First-principles data

Ni2GeSi in Pmc2_1, No. 26 ((001) plane strained biaxially by +3%) was studied in optB86b-vdW (remark: doubtful: it includes the strain energy of another functional's geometry), where its energy relative to the unstrained cell equals 7.739 meV/atom. Within MACE-MPA-0+D3(BJ) (machine-learned potential), SrPbTi2O6 (strontium lead titanium oxide) in P4/mmm, No. 123 ((001)-plane biaxial strain: +2%, cell clamped out of plane) is found to have an energy relative to the unstrained cell of 12.24 meV/atom and a mean in-plane stress, positive in tension of 7.626 GPa. Within CHGNet 0.3.0 (machine-learned potential), ZrO2 in Pca21 (-1% biaxial strain in the (001) plane) is found to have an energy relative to the unstrained cell of 2.207 meV/atom and a mean in-plane stress, positive in tension of -3.121 GPa. Within EAM (force field), PtAgCu3 intermetallic in R3m, No. 160 ((11-20) plane strained biaxially by +2.4%) is found to have an energy relative to the unstrained cell of 9.142 meV/atom and a mean in-plane stress, positive in tension of 4.468 GPa. Sr2TiRuO6 (strontium titanium ruthenium oxide) in P4/mmm, No. 123 (+4.5% shear deformation between [100] and [001]) was studied in MACE-MPA-0 (machine-learned potential), where its energy relative to the unstrained cell equals 5.585 meV/atom and its shear stress equals 3.243 GPa. Within MACE-MPA-0 (machine-learned potential), TiNb3Co4 intermetallic in P4/mmm, No. 123 ((001) plane strained biaxially by -1%) (remark: doubtful: it relaxed to a cell whose proportions differ from the given one's by over 8%) is found to have an energy relative to the unstrained cell of 2.251 meV/atom and a mean in-plane stress, positive in tension of -2.397 GPa. Within MACE-MPA-0 (machine-learned potential), orthorhombic YCrO3 (+2.4% shear deformation between [100] and [001]) (remark: not the ground state) is found to have an energy relative to the unstrained cell of 2.026 meV/atom and a shear stress of 2.358 GPa. InAl3N4 in Cm (+1% uniaxial strain along [001], other dimensions held) was studied in PET-OMAD-S (machine-learned potential), where its energy relative to the unstrained cell equals 1.124 meV/atom and its uniaxial stress, positive in tension equals 3.033 GPa. β-CoAl (under uniaxial strain of +4.5% in the [111] direction, other dimensions fixed) was studied in EAM (force field), where its energy relative to the unstrained cell equals 19.95 meV/atom and its uniaxial stress, positive in tension equals 11.97 GPa. Within MACE-MPA-0 (machine-learned potential), PtPd2NiSi4 (platinum palladium nickel silicide) in Pm, No. 6 ((001) plane strained biaxially by -1.5%) is found to have an energy relative to the unstrained cell of 4.625 meV/atom and a mean in-plane stress, positive in tension of -3.533 GPa. Within PET-OMAD-S+D3(BJ) (machine-learned potential), Cu2InAlO4 (copper indium aluminum oxide) in P-3m1, No. 164 ((10-10) plane strained biaxially by +1%) is found to have an energy relative to the unstrained cell of 2.407 meV/atom and a mean in-plane stress, positive in tension of 3.339 GPa. Within DFT (PBEsol), AgAlSSe in R3m, No. 160 ((0001) plane strained biaxially by -1.5%) is found to have an energy relative to the unstrained cell of 2.966 meV/atom and a mean in-plane stress, positive in tension of -1.338 GPa.